Simulation summary

| Crystal | Theory | Energy change from the start [eV] |
|---|---|---|
| Si: the Si(001) surface with 3 Si added, structure 74106b | PBEsol | -0.90 |
| GaN: GaN with 1 C and 1 O added, and 1 N removed, in charge state +2, structure a098bd | PBEsol | 0.14 |
| SiO2: α-quartz with 2 C, 1 O and 2 H added, structure a7edff | r2SCAN meta-GGA | -0.29 |
| HfO2: monoclinic HfO2 with 1 Ag, 2 N and 1 H added, and 3 O removed, structure d987ec | PBEsol | -0.25 |
| SiC: 4H-SiC with 3 O added, structure 4e7095 | PBEsol | 0.18 |
| ZrO2: monoclinic ZrO2 with 1 C and 2 Si added, and 2 Zr removed, structure 2dfa61 | PBEsol | -0.24 |
| Cu: the Cu(111) surface with 3 O added, structure f0ddbc | PBEsol | -3.01 |
| MoS2: monolayer MoS2 with 2 Mo and 1 Pd added, structure 20aa3c | PBEsol | -3.10 |
| AlN: AlN with 2 O added and 3 N removed, in charge state +2, structure 1f754c | PBEsol | -1.21 |
| TiN: the TiN(001) surface with 2 Al added and 1 N removed, structure c34d37 | PBEsol | 1.64 |
| Al2O3: the α-Al2O3(0001) surface with 1 C, 1 F, 1 O and 1 H added, structure e4b721 | PBEsol | -7.93 |